Computed values

monoclinic Zn2Cd2TeSe3 (space group C2) by r2SCAN+rVV10 shifted to the HSE06 gap => RI at 589 nm (vibration direction 12° from a) 2.82, RI at 589 nm (along b) 2.83, n(589 nm) at 15° from c 2.84
monoclinic Ag3RbSeS (space group C2/m) by r2SCAN shifted to the HSE06 gap => RI at 589 nm (vibration direction 37° from a) 2.69, RI at 589 nm (along b) 2.79, n(589 nm) at 13° from c 2.83
tetragonal VPbF5 (space group I4/m) by r2SCAN+U shifted to the HSE06 gap => refractive index for 589 nm light polarised normal to the c axis 1.68, refractive index along the c axis at 589 nm 1.72
trigonal La2SiAt2 (space group P-3m1) by r2SCAN+rVV10 shifted to the HSE06 gap => refractive index for 589 nm light polarised normal to the c axis 2.35, refractive index along the c axis at 589 nm 2.85
monoclinic CsTi2P3O10F4 (space group P2/c) by r2SCAN shifted to the HSE06 gap => index of refraction at 589 nm approximately perpendicular to the bc-plane 1.63, RI at 589 nm (along b) 1.68, n(589 nm) at 10° from c 1.69
Na2MnGeO4 (space group Pc) by r2SCAN+U shifted to the HSE06 gap => n(589 nm) at 26° from c 1.69, RI at 589 nm (vibration direction 11° from a) 1.70, RI at 589 nm (along b) 1.71
triclinic MnHg2NaCl8 (space group P-1) by r2SCAN+U+rVV10 shifted to the HSE06 gap => refractive index for 589 nm light polarised at an angle of 42° to the b-axis 1.98, n(589 nm) at 31° from c 2.18, RI at 589 nm (vibration direction 28° from a) 2.25
hexagonal Ta7BiO19 (space group P-6c2) by r2SCAN shifted to the HSE06 gap + spin-orbit coupling => refractive index for 589 nm light polarised normal to the c axis 2.31, refractive index along the c axis at 589 nm 2.36
monoclinic Mn3Tl2F8 (space group C2/m) by r2SCAN+U shifted to the HSE06 gap => index of refraction at 589 nm approximately perpendicular to the bc-plane 1.64, n(589 nm) at 6° from c 1.64, RI at 589 nm (along b) 1.65
monoclinic plutonium tetrabromide (space group C2/m) by r2SCAN+rVV10 shifted to the HSE06 gap => RI at 589 nm (vibration direction 42° from a) 2.33, n(589 nm) at 33° from c 2.72, RI at 589 nm (along b) 2.70
hexagonal Mo2Rb3Br9 (space group P63/mmc) by r2SCAN+U+rVV10 shifted to the HSE06 gap => refractive index for 589 nm light polarised normal to the c axis 2.00, refractive index along the c axis at 589 nm 2.02
orthorhombic ZnCeSr2S5 (space group Cmc21) by r2SCAN shifted to the HSE06 gap => refractive index for 589 nm light polarised parallel to the a-axis 2.66, RI at 589 nm (along b) 2.68, refractive index along the c axis at 589 nm 2.50
monoclinic CrHBr4 (space group C2/c) by r2SCAN+U+rVV10 shifted to the HSE06 gap => RI at 589 nm (along b) 2.02, n(589 nm) at 33° from c 2.07, RI at 589 nm (vibration direction 37° from a) 2.21
C12H18Cu4I4N4 (space group P-1) by r2SCAN+rVV10 shifted to the HSE06 gap => n(589 nm) at 38° from c 1.92, RI at 589 nm (vibration direction 39° from a) 2.03, n(589 nm) at 54° from c 2.08
triclinic WNa4O2N2 (space group P-1) by r2SCAN shifted to the HSE06 gap => refractive index for 589 nm light polarised at an angle of 33° to the b-axis 1.79, n(589 nm) at 30° from c 1.90, RI at 589 nm (vibration direction 51° from a) 2.02
GdHS (space group P63/mmc) by r2SCAN shifted to the HSE06 gap => refractive index for 589 nm light polarised normal to the c axis 2.78, refractive index along the c axis at 589 nm 2.69
monoclinic C10H17Br2N3 (space group P21) by r2SCAN+rVV10 shifted to the HSE06 gap => n(589 nm) at 8° from c 1.67, RI at 589 nm (along b) 1.76, index of refraction at 589 nm approximately perpendicular to the bc-plane 1.83
monoclinic Ba4SbAsCl2 (space group P2/m) by r2SCAN+rVV10 shifted to the HSE06 gap => RI at 589 nm (along b) 2.65, n(589 nm) at 3° from c 2.77, index of refraction at 589 nm approximately perpendicular to the bc-plane 2.87
Ca2LuBiO6 (space group P21/c) by r2SCAN shifted to the HSE06 gap => refractive index at 589 nm nearly normal to the ab plane 2.06, RI at 589 nm (vibration direction 6° from a) 2.08, RI at 589 nm (along b) 2.08
K2BrF8 (space group C2/m) by r2SCAN shifted to the HSE06 gap => RI at 589 nm (along b) 1.54, RI at 589 nm (vibration direction 24° from a) 1.55, n(589 nm) at 47° from c 1.69
CaAgIrF6 (space group P-31c) by r2SCAN shifted to the HSE06 gap => refractive index for 589 nm light polarised normal to the c axis 1.65, refractive index along the c axis at 589 nm 1.61
orthorhombic SnAu2BaS4 (space group I222) by r2SCAN+rVV10 shifted to the HSE06 gap => refractive index for 589 nm light polarised parallel to the a-axis 2.86, RI at 589 nm (along b) 2.81, refractive index along the c axis at 589 nm 2.65
orthorhombic SnBaS3 (space group Cmcm) by r2SCAN+rVV10 shifted to the HSE06 gap => refractive index for 589 nm light polarised parallel to the a-axis 2.96, RI at 589 nm (along b) 2.83, refractive index along the c axis at 589 nm 2.95
monoclinic C12H14CdI2N2 (space group C2/c) by r2SCAN+rVV10 shifted to the HSE06 gap => n(589 nm) at 29° from c 1.81, RI at 589 nm (along b) 1.88, RI at 589 nm (vibration direction 55° from a) 1.99